a NaAuSe2(010) slab (P21/c, no. 14) (8.4 Å film) was studied in HISS, where its calculated energy band gap equals 0.9 eV. Within LDA, Mg2Tl (P-62m, no. 189) is found to have a calculated energy band gap of 0.0 eV. Within TM, ThCrS3 (Pnma, no. 62) (remark: not the ground state) is found to have a calculated energy band gap of 0.0 eV. A thin (110)-oriented layer of RuPdGa2 (about 9 Å thick, with In for the outermost Ga) was studied in HSE06, where its calculated energy band gap equals 0.0 eV. In5P3Sb2 (Imm2) was studied in HSE06, where its calculated energy band gap equals 0.2 eV. Within r2SCAN, a Ba2AgCu(010) slab (P21/m, no. 11) (4.6 Å film) is found to have a calculated energy band gap of 0.0 eV. Within HSE06, a thin (0001)-oriented layer of Ta2WCo9 (about 12 Å thick ({111} on the underlying cubic axes), with Ru for the outermost Co) is found to have a calculated energy band gap of 0.0 eV. The (100) surface of In2GaAs2Sb (I-4m2) (6.4 Å film) was studied in HSE06, where its calculated energy band gap equals 0.5 eV. Within HSE06, the (11-20) surface of Be2HgZnTe4 (P3m1) (10.4 Å film) is found to have a calculated energy band gap of 2.2 eV. The (001) surface of VNbO4 (C2/m) (6.2 Å film) was studied in HSE06, where its calculated energy band gap equals 2.6 eV. Within HSE12s, GeSi2 (I41/amd) is found to have a calculated energy band gap of 1.0 eV. Within HSE06, an Y3Se2(10-10) slab (R-3c, no. 167) (7.9 Å film) is found to have a calculated energy band gap of 0.0 eV. Within PBEsol, MgCd2HgSeTe3 (P1, no. 1) (remark: doubtful: it relaxed to a cell whose proportions differ from the given one's by over 8%) is found to have a calculated energy band gap of 0.4 eV. Within rev-vdW-DF2, an ordered Ba2Si0.5Ge0.5(11-20) slab (R-3m, no. 166) (11.1 Å film) is found to have a calculated energy band gap of 0.0 eV. Within HSE12, PbSnSTe (P21/m, no. 11) is found to have a calculated energy band gap of 1.0 eV. Hf3Ti3Mo2N8 (P2/m, no. 10) was studied in SOGGA, where its calculated energy band gap equals 0.0 eV. A 2D form of Hf2TaS3Te3 (Cm, no. 8) (1 layer) was studied in LDA, where its calculated energy band gap equals 0.0 eV. a LiCl(110) slab (F-43m, no. 216) (15.4 Å film) was studied in r2SCAN, where its calculated energy band gap equals 6.6 eV. Experimentally, bulk LiCl (NaCl structure, Fm-3m) has a band gap of 9.5 eV (approximate value). Within r2SCAN, a LuVO3 perovskite(100) slab (11.1 Å film) is found to have a calculated energy band gap of 0.4 eV. Within HSE12s, a Pt4CuSn(010) slab (C2/m, no. 12) (9.4 Å film) is found to have a calculated energy band gap of 0.0 eV. Within r2SCAN, the (100) surface of Au2SnBi (Pmmn) (8.8 Å film) is found to have a calculated energy band gap of 0.0 eV. Within r2SCAN+D3(BJ), Ta2WTe6 (C2/m, no. 12) is found to have a calculated energy band gap of 0.0 eV. Within HSE06, a CsH(10-10) slab (P63/mmc, no. 194) (14.9 Å film) is found to have a calculated energy band gap of 2.3 eV. In experiments on CsH (Fm-3m), the band gap is 4.4 eV (at zero pressure). Within HSE06, a thin (100)-oriented layer of CaAu2In2 (about 9 Å thick (on the ordered crystal's own axes), with Si for the outermost In) is found to have a calculated energy band gap of 0.0 eV.